Computed values

dissociation of gaseous Zr(SH)4 into Zr(SH)3 and SH | B2GP-PLYP-D3(BJ)//ωB97X-D3(BJ) (remark: not checked against measurements) | ΔE_diss(0 K) 3.92 eV
vapor-phase elimination of atomic H from AsH2(SH) to give AsH(SH) | B2GP-PLYP-D3(BJ)//ωB97X-D3(BJ) (remark: not checked against measurements) | ΔE_diss(0 K) 2.78 eV
vapor-phase elimination of atomic H from BH3(PH3) to give BH2(PH3) | B2GP-PLYP-D3(BJ)//ωB97X-D3(BJ) (remark: not checked against measurements) | ΔE_diss(0 K) 3.84 eV
the gas-phase dissociation CuCp(PMe3) → Cu(PMe3) + Cp | PBE0-D3(BJ)//ωB97X-D3(BJ) (remark: not checked against measurements) | ΔE_diss(0 K) 3.57 eV
gas-phase dissociation SiH(OMe)2 → SiH(OMe) + OCH3 | ωB97M-V//ωB97X-D3(BJ) (remark: not checked against measurements) | ΔE_diss(0 K) 3.14 eV
the gas-phase dissociation IrHCl → IrH + Cl | CCSD(T)//ωB97X-D3(BJ) (remark: not checked against measurements) | ΔE_diss(0 K) 3.32 eV
gas-phase dissociation Mo(NtBu)(NH2)2 → Mo(NtBu)(NH2) + NH2 | PBE0-D3(BJ)//ωB97X-D3(BJ) (remark: not checked against measurements; a ground state's spin is unsure) | ΔE_diss(0 K) 3.21 eV
the gas-phase dissociation ReO2Cl2 → ReOCl2 + O | r2SCAN-D4//ωB97X-D3(BJ) (remark: not checked against measurements) | ΔE_diss(0 K) 6.06 eV